Computed values

r²SCAN-D4//ωB97X-D3(BJ) run on the gas-phase dissociative electron attachment e⁻ + InMe2(iBu) → InMe(iBu) + CH3⁻ (remark: not checked against measurements) finished: 0 K thermochemical limit for the reaction = 2.56 eV
r²SCAN run on amorphous indium-gallium oxide (3:1 In:Ga), In atom (neighbours O at 2.01, 2.07, 2.09 and 2.10 Å; nearest metal Ga at 3.23 Å; 4.42 Å from the defect) at an O vacancy (charge +1; the missing O was bonded to 3 In and 1 Ga; nearest metals Ga at 1.7 Å, In at 1.9 Å, In at 2.4 Å, In at 3.2 Å and Ga at 3.4 Å) (remark: not checked against measurements; a learned potential made the glass; it may ionize in a larger cell; this method's Ga and In couplings were 30 to 70% too small in two measured radicals; the isotropic part lacks core polarization; this form is never the stable one in HSE06) finished: a_iso(¹¹⁵In) = 186 MHz, principal hyperfine parameter Aii of ¹¹⁵In (smallest in magnitude) = 181 MHz, principal value of A(¹¹⁵In) with the second-largest magnitude = 182 MHz, largest-magnitude principal value of the ¹¹⁵In hyperfine tensor = 196 MHz
HSE06 run on β-Ga2O3, vacancy–H defect pair (V_Ga–H_i), lowest-energy configuration for each charge state (remark: not checked against measurements) finished: ΔE_form at ε_vol = -1.5% (hydrostatic), q = -2, EF at VBM = -9 meV, ΔE_form at ε_vol = +1.5% (hydrostatic), q = -2, EF at VBM = -11 meV, ΔE_form (-2% biaxial strain, (001) plane, q = -2, EF at VBM) = -364 meV, ΔE_form (+2% biaxial strain, (001) plane, q = -2, EF at VBM) = 56 meV, formation energy change ΔE_form at the VBM for defect charge -2 (uniaxial stress ∥ [100], -1% strain) = 53 meV, formation energy change ΔE_form at the VBM for defect charge -2 (uniaxial stress ∥ [100], +1% strain) = -61 meV
transition-state theory on HSE06-D3(BJ)//r²SCAN+rVV10 run on amorphous SiO2 surface with an OH density of 4.1 nm⁻², (cyclopentadienyl)trimethoxohafnium adsorbed on a full inhibitor layer of bis(dimethylamino)dimethylsilane (bound by SiMe2(NMe2)2 + H* → SiC4H12N* + C2H7N; 2.1 per nm²), 1.45 nm² supercell, gas pressure 10 Pa (remark: not checked against measurements; one patch of a glass that a learned potential made; the slab has a lower form; with estimated vibrations) finished: log10(θ) at adsorption-desorption equilibrium for the intact molecule, 250 °C, reactions ignored = -7.9